First-principles data

## the reaction CHCCCHCO* → CHCCCH* + CO* on Ir(100)
harmonic transition-state theory on RPBE//rev-vdW-DF2 results
log10 of the forward rate constant in s⁻¹ (200 °C): 10.4
log10 of the forward rate constant in s⁻¹ (300 °C): 10.9
log10 of the forward rate constant in s⁻¹ (400 °C): 11.3
log10 of the backward rate constant in s⁻¹ (300 °C, per site at unit coverages): -2.0